Calculated properties

We ran DFT-HSE06 on Cl-site S (SCl) in Rb₂TiCl₄Br₂ in I4/mmm, No. 139 (1 in 16) and found that its unit-cell parameter a is 7.387 Å, its c is 10.29 Å, its average distance from the dopant site to its nearest neighbor is 2.287 Å and its change in average atomic volume is 0.528 %.